Calculated properties

ZnGaON in Pmc2_1, orthorhombic by DFT (r2SCAN) → compression modulus 160 GPa
LiHf2S4 in Fd-3m, cubic by DFT (r2SCAN) → compression modulus 66 GPa
ScGaAl2 in P4/mmm, tetragonal by DFT (r2SCAN) → compression modulus 92 GPa
Rb3TlRe4Te10 in R3 by r2SCAN+rVV10 → compression modulus 19 GPa